* YZr3N4 in Cmmm, neutral N vacancy (next to 1 Y and 5 Zr), 32-atom cell, from the pure elements: BEEF-vdW (remark: doubtful: it includes the strain energy of another functional's geometry) formation energy E_f 3.24 eV
* Mn₃C₂ (manganese carbide) in R-3c, #167, (0001) surface plane, film thickness 6.6 Å: PET-OMat-S (machine-learned potential) surface energy 2.44 J/m^2
* YScAs (yttrium scandium arsenide) in P4/nmm, #129, (100) surface plane, film thickness 10.2 Å: DFT-PBEsol theoretical band gap 0.00 eV
* Hf₄Zr₂AlAs₂ (hafnium zirconium aluminum arsenide) in Amm2, #38: MS-B86bl theoretical band gap 0.00 eV
* Li2LaSbO4 in Imma: DFT-HSE06 electron effective mass m* 0.28 m_0
* Y-Ni-Zn compound YNi₂Zn in Pmma, #51, (001) surface plane, film thickness 13.0 Å: r²SCAN+rVV10 surface energy 1.18 J/m^2
* Zr4N5 in C2/m: DFT-PBEsol bulk modulus B 220 GPa
* In3SeF7, O substituting for F (site 1 of 3) in a sheet, 1 in 21: DFT-r2SCAN lattice parameter along the a axis 6.782 angstrom, thickness between the outermost atoms 2.993 angstrom, mean dopant–neighbour distance over the 3 closest atoms 2.098 angstrom, relative variation of the area per atom -1.946 %